Simulation summary

- TaV$_7$ [I4/mmm]: PBEsol (remark: without LO-TO splitting) ω$_{max}$(Γ) 263 cm^-1
- Pu$_4$BiAs$_3$ [Pm$\bar{3}$m]: PET-OMat-S (machine-learned potential) (remark: without LO-TO splitting) ω$_{max}$(Γ) 159 cm^-1